Calculated properties

compound, system, theory, nearest-neighbor distance from the molecule's H to surface Zr [Å], precursor Ru height relative to the top of the undisturbed layer (highest heavy atom) [Å], net Bader charge of the adsorbed molecule [e]
hydroxylated m-ZrO2(-111) with 4.5 × 10¹⁴ bridging OH/cm², "bis(ethylcyclopentadienyl)ruthenium adsorbed on a full inhibitor layer of butanal (bound by butanal + H* → C4H9O*; 3.0 per nm²), less one molecule per cell,, slab cell with a surface area of 1.33 nm²", r2SCAN+rVV10, 2.62, -0.2, 0.03